{"formula": "orthorhombic B4Rh2Ta", "sg": "Immm", "xc": "PBEsol+DMFT", "largest paramagnetic-state d-shell local moment at long times [μB]": 0.042, "instantaneous d-shell moment (maximum over sites) [μB]": 1.259, "quasiparticle mass enhancement": 1.053}
{"formula": "trigonal MoTa5", "sg": "P-3m1", "xc": "EAM (force field)", "remark": "without LO-TO splitting", "highest phonon wavenumber at q = 0 (without LO–TO splitting) [cm-1]": 190}
{"formula": "orthorhombic Cu2HgSe2SnTe2", "sg": "Fmm2", "case": "+1% [010] uniaxial strain, lateral dimensions fixed", "xc": "GGA-PBEsol", "remark": "without LO-TO splitting", "highest phonon wavenumber at q = 0 (without LO–TO splitting) [cm-1]": 200}
{"formula": "tetragonal BaNa2SiTe4", "sg": "I-42m", "xc": "BLYP", "theoretical direct gap E_g,dir [eV]": 1.134}
{"formula": "ZnTiO3", "sg": "Cmc21", "xc": "GGA-PBEsol", "Hill-averaged shear modulus G_H [GPa]": 63.57, "E_Hill [GPa]": 168.4, "total energy with respect to the R-3 structure [meV per atom]": 58.62, "polycrystalline Poisson's ratio ν (Hill average)": 0.325, "polycrystalline P-wave velocity [km s⁻¹]": 6.921}
{"formula": "Hf5ZrO6", "sg": "P-6", "case": "+3% shear strain between [1-100] and [0001]", "xc": "HISS", "strain energy E_s [meV per atom]": 5.518, "shearing stress [GPa]": 4.748}
{"formula": "cubic AlCoSb", "sg": "F-43m", "xc": "PBEsol+DMFT", "theoretical band gap E_g [eV]": 0.00}
{"formula": "tetragonal hafnium(IV) oxide (HfO2)", "sg": "P42/nmc", "case": "+4.5% uniaxial strain parallel to [001]", "xc": "MACE-MPA-0 (machine-learned potential)", "strain energy E_s [meV per atom]": 15.19, "σ (uniaxial, tension positive) [GPa]": 8.792}